Computed values

crystal & space group & system & functional & remark & log10 of the equilibrium concentration of dissolved P in atoms per host atom at 100 °C & log10 of the equilibrium concentration of dissolved P in atoms per host atom at 400 °C & log10 of the equilibrium concentration of dissolved P in atoms per host atom at 800 °C \\
\hline
Mo & Im$\bar{3}$m & P$_{\mathrm{i}}$ defect, at 1 bar P2, assuming no compound formation & PBEsol on rescaled r2SCAN geometries & not checked against measurements & -41.1 & -24.8 & -17.3 \\
Al3Sc & Pm-3m & interstitial P, under 1 bar each of PH3 and H2, if no compound forms & r²SCAN & not checked against measurements & -23.5 & -12.6 & -7.3 \\
Ru & P63/mmc & interstitial P, under 1 bar each of PH3 and H2, if no compound forms & r²SCAN & not checked against measurements; the small cell strains the interstitial, raising its energy & -44.5 & -24.6 & -15.2 \\
NiAl & Pm-3m & interstitial P, under 1 bar each of PH3 and H2, if no compound forms & r2SCAN+rVV10 on rescaled r2SCAN geometries & not checked against measurements & -54.0 & -29.2 & -17.6 \\
Cu & Fm-3m & interstitial P, under 1 bar of P2, if no compound forms & r²SCAN & not checked against measurements & -23.6 & -14.8 & -10.6 \\
NiSi & Pnma & P$_{\mathrm{i}}$ defect, P kicks out one Ni and occupies its site, PH$_3$ and H$_2$ partial pressures of 1 bar each, neglecting compound formation & RPBE on rescaled r2SCAN geometries & not checked against measurements & -35.0 & -19.2 & -11.8 \\
Rh & Fm$\bar{3}$m & P$_{\mathrm{i}}$ defect, at 1 bar P2, assuming no compound formation & RPBE on rescaled r2SCAN geometries & not checked against measurements & -3.7 & -4.3 & -4.6 \\
IrAl & Pm-3m & interstitial P, under 1 bar of P2, if no compound forms & r²SCAN & not checked against measurements; the real crystal is probably full of vacancies, unlike this ideal one; the small cell strains the interstitial, raising its energy & -86.1 & -49.7 & -32.7 \\
W & Im$\bar{3}$m & P$_{\mathrm{i}}$ defect, at 1 bar P2, assuming no compound formation & r2SCAN+rVV10 on rescaled r2SCAN geometries & not checked against measurements & -69.8 & -40.8 & -27.3 \\
Ir & Fm$\bar{3}$m & vacancy-trapped phosphorus, exposed to PH$_3$ and H$_2$ at 1 bar each, equilibrium vacancy population, compound formation suppressed & RPBE on rescaled r2SCAN geometries & not checked against measurements & -13.9 & -6.6 & -3.1 \\
TiSi2 & Fddd & interstitial P, P takes a site of Si and pushes that atom out, under 1 bar each of PH3 and H2, if no compound forms & r²SCAN & not checked against measurements; a lower, broken-up form of the interstitial isn't counted & -27.7 & -14.7 & -8.5 \\